Relaxed structures from a DFT study of Al(CH3)I2 adsorbed on Al/Cu-terminated θ-CuAl2(101)

They can include metastable forms and reference structures, such as a clean host or a free molecule. Learned potentials proposed many of the starting structures, and made any amorphous part.

A slab (Al49CCu24H3I2), relaxed in rev-vdW-DF2 with the first 30 atoms held:
79
Lattice="12.0884 0 0 -3.0221 11.6434 0 0 0 25" pbc="T T F"
Al 3.979 2.763 6
Al 10.023 2.763 6
Al 0.957 6.644 6
Al 7.001 6.644 6
Al -2.065 10.525 6
Al 3.979 10.525 6
Cu 0 1.254 6.348
Cu 6.044 1.254 6.348
Cu 3.022 5.135 6.348
Cu 9.066 5.135 6.348
Cu 0 9.016 6.348
Cu 6.044 9.016 6.348
Al 0.957 3.626 6.696
Al 7.001 3.626 6.696
Al 3.979 7.507 6.696
Al 10.023 7.507 6.696
Al 0.957 11.388 6.696
Al 7.001 11.388 6.696
Al 2.065 1.235 7.896
Al 8.11 1.235 7.896
Al -0.957 5.116 7.896
Al 5.088 5.116 7.896
Al 2.065 8.997 7.896
Al 8.11 8.997 7.896
Cu 3.022 3.607 8.244
Cu 9.066 3.607 8.244
Cu 0 7.488 8.244
Cu 6.044 7.488 8.244
Cu 3.022 11.369 8.244
Cu 9.066 11.369 8.244
Al 5.074 2.101 8.578
Al 11.12 2.094 8.597
Al 2.069 5.979 8.593
Al 8.089 5.953 8.588
Al -0.987 9.825 8.586
Al 5.037 9.823 8.592
Al 0.976 3.591 9.745
Al 10.034 7.429 9.742
Al 6.983 11.33 9.719
Al 0.935 11.37 9.664
Al 7.022 3.563 9.763
Al 4.004 7.45 9.799
Cu 9.052 2.041 10.132
Cu 2.995 2.058 10.139
Cu -0.007 5.924 10.148
Cu 6.037 5.91 10.143
Cu 2.999 9.813 10.2
Cu 9.041 9.814 10.164
Al 0.941 0.511 10.468
Al 7.013 0.484 10.511
Al 4.007 4.359 10.496
Al 10.028 4.378 10.502
Al 1.012 8.235 10.512
Al 7.018 8.241 10.525
Al 5.048 1.977 11.628
Al 2.046 5.843 11.625
Al -0.974 9.744 11.575
Al 5.129 9.784 11.597
Al 11.05 1.994 11.679
Al 8.06 5.863 11.664
Cu 3.012 0.445 11.972
Cu 9.092 0.425 12.017
Cu 0.005 4.314 12.03
Cu 6.086 4.266 12.038
Cu 9.094 8.18 11.997
Cu 3.108 8.146 12.091
Al 1.698 10.455 12.236
Al 1.615 2.514 12.303
Al -1.371 6.39 12.347
Al 7.72 2.486 12.355
Al 4.711 6.304 12.367
Al 7.853 10.439 12.357
Al 2.386 0.635 14.231
I 2.41 9.302 14.498
I 9.24 10.943 14.919
H 4.306 1.511 15.679
C 3.358 0.993 15.893
H 3.588 0.057 16.424
H 2.76 1.626 16.567

A slab (Al49CCu24H3I2), relaxed in rev-vdW-DF2 with the first 30 atoms held:
79
Lattice="12.0884 0 0 -3.0221 11.6434 0 0 0 25" pbc="T T F"
Al 3.979 2.763 6
Al 10.023 2.763 6
Al 0.957 6.644 6
Al 7.001 6.644 6
Al -2.065 10.525 6
Al 3.979 10.525 6
Cu 0 1.254 6.348
Cu 6.044 1.254 6.348
Cu 3.022 5.135 6.348
Cu 9.066 5.135 6.348
Cu 0 9.016 6.348
Cu 6.044 9.016 6.348
Al 0.957 3.626 6.696
Al 7.001 3.626 6.696
Al 3.979 7.507 6.696
Al 10.023 7.507 6.696
Al 0.957 11.388 6.696
Al 7.001 11.388 6.696
Al 2.065 1.235 7.896
Al 8.11 1.235 7.896
Al -0.957 5.116 7.896
Al 5.088 5.116 7.896
Al 2.065 8.997 7.896
Al 8.11 8.997 7.896
Cu 3.022 3.607 8.244
Cu 9.066 3.607 8.244
Cu 0 7.488 8.244
Cu 6.044 7.488 8.244
Cu 3.022 11.369 8.244
Cu 9.066 11.369 8.244
Al 5.091 2.098 8.593
Al 11.111 2.072 8.588
Al 2.035 5.944 8.586
Al 8.059 5.942 8.592
Al -0.968 9.856 8.597
Al 5.074 9.863 8.578
Al 0.968 3.548 9.742
Al 10.005 7.448 9.719
Al 3.958 7.489 9.665
Al 0.976 11.354 9.745
Al 7.026 3.569 9.799
Al 7.022 11.325 9.763
Cu 3.015 2.043 10.148
Cu 9.059 2.029 10.143
Cu 2.996 9.82 10.138
Cu 9.053 9.803 10.132
Cu -0.025 5.933 10.164
Cu 6.021 5.932 10.2
Al 0.962 0.497 10.502
Al 7.029 0.478 10.496
Al 4.035 4.353 10.511
Al 10.04 4.361 10.525
Al 7.014 8.246 10.512
Al 0.942 8.274 10.468
Al 5.068 1.962 11.625
Al 2.048 5.863 11.575
Al 8.151 5.903 11.598
Al 5.049 9.739 11.627
Al 11.082 1.982 11.664
Al -1.038 9.756 11.679
Cu 3.027 0.433 12.03
Cu 9.109 0.385 12.038
Cu 0.027 4.299 11.997
Cu 3.013 8.208 11.972
Cu 9.093 8.187 12.018
Cu 6.13 4.265 12.092
Al 4.716 6.571 12.236
Al 1.651 2.51 12.347
Al 1.616 10.278 12.302
Al 7.733 2.423 12.367
Al -1.211 6.558 12.359
Al 7.72 10.248 12.355
Al 2.397 8.403 14.233
I 5.428 5.419 14.499
I 0.186 7.067 14.922
H 4.328 9.276 15.666
C 3.371 8.78 15.89
H 3.583 7.855 16.447
H 2.783 9.442 16.545

A slab (Al49CCu24H3I2), relaxed in rev-vdW-DF2 with the first 30 atoms held:
79
Lattice="12.0884 0 0 -3.0221 11.6434 0 0 0 25" pbc="T T F"
Al 3.979 2.763 6
Al 10.023 2.763 6
Al 0.957 6.644 6
Al 7.001 6.644 6
Al -2.065 10.525 6
Al 3.979 10.525 6
Cu 0 1.254 6.348
Cu 6.044 1.254 6.348
Cu 3.022 5.135 6.348
Cu 9.066 5.135 6.348
Cu 0 9.016 6.348
Cu 6.044 9.016 6.348
Al 0.957 3.626 6.696
Al 7.001 3.626 6.696
Al 3.979 7.507 6.696
Al 10.023 7.507 6.696
Al 0.957 11.388 6.696
Al 7.001 11.388 6.696
Al 2.065 1.235 7.896
Al 8.11 1.235 7.896
Al -0.957 5.116 7.896
Al 5.088 5.116 7.896
Al 2.065 8.997 7.896
Al 8.11 8.997 7.896
Cu 3.022 3.607 8.244
Cu 9.066 3.607 8.244
Cu 0 7.488 8.244
Cu 6.044 7.488 8.244
Cu 3.022 11.369 8.244
Cu 9.066 11.369 8.244
Al 5.091 2.098 8.593
Al 11.111 2.072 8.588
Al 2.035 5.944 8.586
Al 8.058 5.942 8.592
Al -0.968 9.856 8.597
Al 5.074 9.864 8.578
Al 0.968 3.548 9.742
Al 10.005 7.449 9.719
Al 3.957 7.489 9.664
Al 0.976 11.354 9.745
Al 7.026 3.569 9.799
Al 7.022 11.325 9.763
Cu 3.015 2.043 10.148
Cu 9.059 2.029 10.143
Cu 2.996 9.82 10.138
Cu 9.052 9.803 10.132
Cu -0.025 5.933 10.164
Cu 6.02 5.932 10.2
Al 0.962 0.497 10.502
Al 7.029 0.478 10.496
Al 4.034 4.353 10.511
Al 10.04 4.361 10.525
Al 7.014 8.246 10.512
Al 0.942 8.274 10.468
Al 5.068 1.962 11.625
Al 2.047 5.863 11.575
Al 8.15 5.902 11.598
Al 5.049 9.74 11.627
Al 11.082 1.983 11.664
Al -1.038 9.756 11.679
Cu 3.027 0.433 12.03
Cu 9.108 0.385 12.038
Cu 0.027 4.3 11.997
Cu 3.013 8.208 11.972
Cu 9.093 8.187 12.018
Cu 6.13 4.265 12.093
Al 4.716 6.571 12.236
Al 1.65 2.51 12.347
Al 1.615 10.277 12.302
Al 7.734 2.423 12.367
Al -1.214 6.556 12.358
Al 7.72 10.248 12.355
Al 2.395 8.405 14.233
I 5.424 5.418 14.5
I 0.185 7.069 14.922
H 4.326 9.274 15.67
C 3.368 8.778 15.891
H 3.578 7.85 16.445
H 2.778 9.437 16.547

A slab (Al49CCu24H3I2), relaxed in rev-vdW-DF2 with the first 30 atoms held:
79
Lattice="12.0884 0 0 -3.0221 11.6434 0 0 0 25" pbc="T T F"
Al 3.979 2.763 6
Al 10.023 2.763 6
Al 0.957 6.644 6
Al 7.001 6.644 6
Al -2.065 10.525 6
Al 3.979 10.525 6
Cu 0 1.254 6.348
Cu 6.044 1.254 6.348
Cu 3.022 5.135 6.348
Cu 9.066 5.135 6.348
Cu 0 9.016 6.348
Cu 6.044 9.016 6.348
Al 0.957 3.626 6.696
Al 7.001 3.626 6.696
Al 3.979 7.507 6.696
Al 10.023 7.507 6.696
Al 0.957 11.388 6.696
Al 7.001 11.388 6.696
Al 2.065 1.235 7.896
Al 8.11 1.235 7.896
Al -0.957 5.116 7.896
Al 5.088 5.116 7.896
Al 2.065 8.997 7.896
Al 8.11 8.997 7.896
Cu 3.022 3.607 8.244
Cu 9.066 3.607 8.244
Cu 0 7.488 8.244
Cu 6.044 7.488 8.244
Cu 3.022 11.369 8.244
Cu 9.066 11.369 8.244
Al 5.088 2.093 8.592
Al 11.117 2.073 8.593
Al 2.04 5.945 8.587
Al 8.061 5.954 8.59
Al -0.976 9.851 8.596
Al 5.075 9.862 8.581
Al 10.019 7.438 9.746
Al 3.956 7.494 9.669
Al 0.969 3.551 9.765
Al 7.017 3.574 9.789
Al 0.977 11.342 9.751
Al 7.022 11.321 9.756
Cu 3.013 2.037 10.146
Cu 9.056 2.029 10.139
Cu -0.032 5.912 10.136
Cu 3.003 9.822 10.145
Cu 9.047 9.792 10.137
Cu 6.001 5.937 10.201
Al 0.963 0.487 10.502
Al 7.035 0.468 10.504
Al 10.046 4.343 10.507
Al 4.015 4.352 10.508
Al 0.936 8.259 10.469
Al 6.983 8.258 10.532
Al 5.066 1.958 11.621
Al 2.007 5.857 11.595
Al 8.108 5.884 11.57
Al 11.089 1.986 11.66
Al 5.029 9.746 11.696
Al -1.037 9.751 11.672
Cu 3.031 0.426 12.031
Cu 9.12 0.399 12.029
Cu 0.025 4.301 12.035
Cu 2.985 8.197 11.967
Cu 9.091 8.174 12.029
Cu 6.108 4.26 12.087
Al 4.652 6.528 12.237
Al -1.349 6.392 12.349
Al 1.595 10.246 12.322
Al 7.726 10.256 12.349
Al 7.734 2.443 12.357
Al 1.658 2.503 12.354
Al 2.849 8.645 14.292
I 5.431 5.426 14.497
H 1.305 6.811 15.215
I 4.585 10.325 15.189
C 1.936 7.592 15.666
H 2.663 7.109 16.338
H 1.294 8.244 16.28

A slab (Al49CCu24H3I2), relaxed in rev-vdW-DF2 with the first 30 atoms held:
79
Lattice="12.0884 0 0 -3.0221 11.6434 0 0 0 25" pbc="T T F"
Al 3.979 2.763 6
Al 10.023 2.763 6
Al 0.957 6.644 6
Al 7.001 6.644 6
Al -2.065 10.525 6
Al 3.979 10.525 6
Cu 0 1.254 6.348
Cu 6.044 1.254 6.348
Cu 3.022 5.135 6.348
Cu 9.066 5.135 6.348
Cu 0 9.016 6.348
Cu 6.044 9.016 6.348
Al 0.957 3.626 6.696
Al 7.001 3.626 6.696
Al 3.979 7.507 6.696
Al 10.023 7.507 6.696
Al 0.957 11.388 6.696
Al 7.001 11.388 6.696
Al 2.065 1.235 7.896
Al 8.11 1.235 7.896
Al -0.957 5.116 7.896
Al 5.088 5.116 7.896
Al 2.065 8.997 7.896
Al 8.11 8.997 7.896
Cu 3.022 3.607 8.244
Cu 9.066 3.607 8.244
Cu 0 7.488 8.244
Cu 6.044 7.488 8.244
Cu 3.022 11.369 8.244
Cu 9.066 11.369 8.244
Al 5.076 2.093 8.597
Al 11.119 2.101 8.577
Al 2.045 5.953 8.588
Al 8.113 5.979 8.593
Al -1.008 9.823 8.592
Al 5.058 9.825 8.586
Al 7.02 3.591 9.745
Al 3.99 7.429 9.742
Al 0.939 11.329 9.719
Al 6.98 11.371 9.665
Al 0.978 3.563 9.763
Al 10.048 7.45 9.799
Cu 3.008 2.04 10.132
Cu 9.04 2.058 10.138
Cu -0.007 5.91 10.143
Cu 6.037 5.924 10.148
Cu 2.997 9.814 10.163
Cu 9.043 9.813 10.201
Al 0.97 0.484 10.512
Al 6.986 0.511 10.468
Al 3.984 4.378 10.502
Al 10.052 4.359 10.496
Al 0.974 8.242 10.525
Al 7.057 8.234 10.511
Al 11.093 1.977 11.626
Al 8.09 5.843 11.625
Al 5.069 9.744 11.575
Al -0.916 9.784 11.598
Al 5.006 1.994 11.679
Al 2.015 5.864 11.664
Cu 3.049 0.424 12.018
Cu 9.057 0.446 11.971
Cu 0.042 4.266 12.038
Cu 6.049 4.314 12.03
Cu 3.049 8.181 11.998
Cu 9.152 8.146 12.092
Al 7.737 10.45 12.237
Al 7.66 2.515 12.302
Al 4.673 6.391 12.347
Al 1.676 2.485 12.355
Al -1.333 6.304 12.367
Al 1.81 10.438 12.359
Al 8.445 0.644 14.234
I 8.446 9.298 14.5
I 3.215 10.949 14.924
H 10.376 1.535 15.658
C 9.429 1.021 15.885
H 9.661 0.093 16.429
H 8.835 1.665 16.552

A slab (Al49CCu24H3I2), relaxed in rev-vdW-DF2 with the first 30 atoms held:
79
Lattice="12.0884 0 0 -3.0221 11.6434 0 0 0 25" pbc="T T F"
Al 3.979 2.763 6
Al 10.023 2.763 6
Al 0.957 6.644 6
Al 7.001 6.644 6
Al -2.065 10.525 6
Al 3.979 10.525 6
Cu 0 1.254 6.348
Cu 6.044 1.254 6.348
Cu 3.022 5.135 6.348
Cu 9.066 5.135 6.348
Cu 0 9.016 6.348
Cu 6.044 9.016 6.348
Al 0.957 3.626 6.696
Al 7.001 3.626 6.696
Al 3.979 7.507 6.696
Al 10.023 7.507 6.696
Al 0.957 11.388 6.696
Al 7.001 11.388 6.696
Al 2.065 1.235 7.896
Al 8.11 1.235 7.896
Al -0.957 5.116 7.896
Al 5.088 5.116 7.896
Al 2.065 8.997 7.896
Al 8.11 8.997 7.896
Cu 3.022 3.607 8.244
Cu 9.066 3.607 8.244
Cu 0 7.488 8.244
Cu 6.044 7.488 8.244
Cu 3.022 11.369 8.244
Cu 9.066 11.369 8.244
Al 5.068 2.079 8.583
Al 11.114 2.081 8.593
Al 2.037 5.948 8.586
Al 8.086 5.964 8.593
Al -0.98 9.836 8.599
Al 5.08 9.861 8.584
Al 7.02 3.552 9.723
Al 3.95 7.49 9.694
Al 0.958 11.339 9.74
Al 0.971 3.557 9.767
Al 10.03 7.448 9.754
Al 7.024 11.332 9.763
Cu 3.009 2.033 10.146
Cu -0.024 5.92 10.14
Cu 2.998 9.838 10.137
Cu 9.059 2.037 10.153
Cu 6.028 5.938 10.175
Cu 9.057 9.805 10.155
Al 0.976 0.481 10.514
Al 7.011 0.5 10.512
Al 3.986 4.359 10.528
Al 10.05 4.356 10.513
Al 0.929 8.294 10.482
Al 7.019 8.262 10.506
Al 2.023 5.891 11.597
Al 8.1 5.873 11.626
Al 5.036 9.757 11.622
Al 5.038 1.977 11.66
Al 11.1 1.989 11.659
Al -0.978 9.762 11.692
Cu 2.983 8.206 11.947
Cu 3.059 0.406 12.037
Cu 9.096 0.415 12.037
Cu 0.042 4.309 12.039
Cu 6.082 4.275 11.973
Cu 9.1 8.187 12.037
Al 4.748 6.558 12.246
Al 7.716 2.506 12.35
Al -1.334 6.41 12.346
Al 1.67 2.498 12.352
Al 7.707 10.268 12.356
Al 1.791 10.371 12.4
Al 2.929 8.212 14.319
I 5.33 6.817 14.887
I 3.318 10.777 14.999
H 1.54 6.3 15.319
H 0.662 7.85 15.439
C 1.65 7.373 15.545
H 1.972 7.477 16.592
